DFT results

Crystal; System; Theory; Remark; R(Ga-O) in the transition-state geometry, new bond [Å]; R(C-O) in the transition-state geometry, new bond [Å]; TS bond length of the Ga–C bond that is cleaved [Å]; Lower bound on the magnitude of the imaginary frequency at the transition state [cm-1]
α-cristobalite SiO2(101) with 4.9 single silanols per nm²; "reaction O-GaEt2* + O3 → O-GaEt(OOOEt)* (oxidant's insertion; following O-H* + GaEt3 → O-GaEt2* + C2H6; the grafted Ga is bonded to one O and one OH of the surface), 1.63 nm² cell"; r²SCAN+rVV10; the saddle covers only a later part of the step; 1.88; 2.89; 2.79; 61